{"compound": "CsAgPo", "space_group": "P4/nmm", "method": "CAM-B3LYP+SOC", "volume per atom [A^3/atom]": 40.2}
{"compound": "ordered Hg0.2Mg0.8S0.2Se0.8", "space_group": "R3m", "method": "DFT (LDA)", "harmonic mean of the directional hole effective masses [mₑ]": 0.268}